First-principles data

formula & symmetry & case & theory & temperature of its mean structure's first change of symmetry in dynamics under a universal potential [K] \\
\hline
Li$_4$Hg$_{29}$Mn$_2$Se$_{32}$ & Cmm2 & temperature: 1200 & PET-OMat, by heating in classical dynamics & 412 \\
cubic SrNbO$_3$ & - & temperature: 1600 & PET-MAD, by heating in classical dynamics & 150 \\